Calculations on YCuS2 [Pnma, no. 62] with GW (G0W0 from r2SCAN) yield a calculated smallest direct band-gap energy Eg,dir of 2.92 eV, a calculated energy gap including spin-orbit interaction of 2.89 eV and a calculated minimum direct band gap with spin-orbit coupling of 2.92 eV.
Calculations on La2Ti2O7 [P21] (on the r2SCAN structure) with evGW0 yield a calculated smallest direct band-gap energy Eg,dir of 5.08 eV. Experiment gives La2Ti2O7 (P21) a band gap of 3.8 eV (monoclinic perovskite).
Calculations on MgCuP [Pnma, no. 62] with GW (G0W0 from HSE06) yield a calculated smallest direct band-gap energy Eg,dir of 1.53 eV, a calculated energy gap including spin-orbit interaction of 0.73 eV and a calculated minimum direct band gap with spin-orbit coupling of 1.53 eV.
With G0W0 from HSE06, we obtain for KAg2SbS4 [I-42m, no. 121] (geometry: r2SCAN-rVV10) a calculated smallest direct band-gap energy Eg,dir of 2.78 eV.